First-principles data

CsAsF6 (space group R-3m) by PBEsol => bulk modulus 11 GPa
tetragonal Ta3VPt4 (space group I4/mmm) by HSE06 => bulk modulus 270 GPa
tetragonal La2NbAsO8 (space group I-4m2) by HISS => bulk modulus 120 GPa
monoclinic Sr2CP2BrI (space group Cm) by PBEsol => bulk modulus 25 GPa
tetragonal TiCu3 (space group P4/mmm) by EAM (force field) (remark: doubtful: it relaxed to a cell whose proportions differ from the given one's by over 8%) => bulk modulus 72 GPa
orthorhombic LaCuGaAl2 (space group Imm2) by PBEsol => bulk modulus 87 GPa
tetragonal Cu3Hg2In3Te8 (space group P-4) by SevenNet-l3i5 (machine-learned potential) => bulk modulus 40 GPa
tetragonal WTiGeSi3 (space group P4/mmm) by PBEsol => bulk modulus 177 GPa